DFT results

PBEsol run on Hf₃Zr₃IrSb₂ (P31m), Mo substitutional on Zr (Mo_{Zr}), site fraction 1/9 finished: substitutional energy = 1.93 eV
r2SCAN run on Sc₄AgZn(101) (P4/mmm), 9.4 Å thick film finished: work function φ = 3.09 eV
MACE-MPA-0 (machine-learned potential) run on BaCa3Pd2O6 (C2) (remark: doubtful: the cell and its end members may not have kept one structure) finished: mixing enthalpy with respect to Immm Ba₂PdO₃ and Immm Ca₂PdO₃ = 43.66 meV atom⁻¹
HSE06 run on SrCu₂SiS₄(100) (I4̄2m), 12.3 Å thick film finished: EA = 2.99 eV
optB86b-vdW run on Pb₇HgTe₈ (Pmmm), Bi substitutional on Te (Bi_{Te}) (site 1 of 5), site fraction 1/16 (remark: doubtful: it includes the strain energy of another functional's geometry) finished: substitutional energy = 1.42 eV
PBEsol run on Hf₃Zr₂S₉Te, two-dimensional (2D) nanosheet (remark: doubtful) finished: EA = 5.15 eV
HSE06 run on V₂FeGa (Ama2) finished: D(E) averaged from about 0.2 eV below to about 0.2 eV above EF = 0.436 states/eV per atom
HSE06 run on Ti2NbMo5 (I4/mmm), neutral Nb-on-Mo antisite (next to 8 Mo), 32-atom cell, from the pure elements (remark: doubtful: it includes the strain energy of another functional's geometry) finished: energy of formation = 0.02 eV